junction between β-In$_{0.5}$Al$_{1.5}$O$_3$ and β-In$_{0.5}$Al$_{0.5}$GaO$_3$ (substrate: β-Ga$_2$O$_3$(001)) | a dielectric-dependent hybrid + SOC | CBO (β-In0.5Al0.5GaO3 − β-In0.5Al1.5O3) -0.821 eV | computed band gap of β-In0.5Al1.5O3 6.11 eV | computed band gap of β-In0.5Al0.5GaO3 4.81 eV